First-principles data

ZrRu6Si4 (P-6m2) / MACE-MPA-0 (machine-learned potential) / V/N: 14 Å³/atom
CaMgAu2 (P4/mmm, tetragonal) / MS-B86bl / V/N: 21 Å³/atom